Simulation summary

Formula & Case & Method & Remark & Result \\
\hline
α-cristobalite SiO2(101) with 4.9 single silanols per nm² & C atom (in C9H23HfN2O; bonded to 3 H and N; 3.9 Å above the adsorbate-free surface's top heavy atom) of the adsorbed product of the step O-Hf(NEtMe)3* + iPrOH → O-Hf(NEtMe)2(OiPr)* + HNEtMe (earlier: Hf(NEtMe)4 binds at O-H and loses NEtMe as HNEtMe), coverage 0.61 per nm² & r2SCAN on r2SCAN+rVV10 geometries & the product may have lower forms & Bader charge of C (ground state) 0.39 e; Bader charge of C (with the core hole, counting its charge) -0.74 e; adsorbate's gain of Bader electrons with the core hole (which overstates the charge transfer) 0.09 \\
self-trapped holes (a peroxide at charge +2) in amorphous InGaZnO4 (cooled at 3 K/ps) & on atoms within a few Å of an O site at the top of the valence band, originally bonded to Ga at 1.80 Å, Zn at 1.91 Å, Zn at 1.98 Å, Fermi level at the conduction band minimum, against the perfect film & HSE06 (relaxed in HSE06) & a learned potential made the glass; not checked against measurements, and a related check on crystals missed; one site in one model & formation energy (charge +2) 3.81 eV; formation energy (charge +1) 2.04 eV \\
pristine (0001) facet of Ru & ordered monolayer of the phosphonic acid C12H27O3P (R-PO(OH)2 → RPO3* + H2, R = dodecyl), molecules packed at 4.54 per nm², 2 to a cell & r2SCAN+rVV10 on rev-vdW-DF2 geometries & not checked against measurements & reaction energy per molecule (from the uncoated surface and the gas, negative if favourable) -3.12 eV; work function of the uncoated surface 5.16 eV \\